{"formula": "P-3m1 Sb2Te(0001) on Pca21 ZrO2(100)", "xc": "r2SCAN+rVV10", "shortest interfacial contact distance [angstrom]": 3.05, "interface dipole (ID) [eV]": -0.52}
{"formula": "P6/mmm TaB2(10-11) on P21/m ZrSe3(001)", "xc": "r2SCAN+rVV10 with HSE06 band edges", "remark": "this method failed a lab check: a barrier's change between two metals on one substrate", "φBn [eV]": 0.23, "φBp [eV]": 0.71}
{"formula": "HfO₂(100) (P4₂/nmc) (distorted by relaxation)/RuO₂(100) (P4₂/mnm)", "xc": "r2SCAN+rVV10", "remark": "this method missed its lab check", "film material's bulk static relative permittivity normal to the interface": 89.9, "optical permittivity ε_opt of the film material (bulk crystal, along the film normal)": 4.92}
{"formula": "amorphous-SiO₂/mostly crystalline HfO₂ interface with an oxide layer of Po at a dose of 10.9×10¹⁴ cations per cm²", "xc": "r2SCAN with HSE06's opening", "remark": "a learned potential made the glass; this method failed its lab check", "calculated VBM-to-CBM gap of the slab [eV]": 3.370}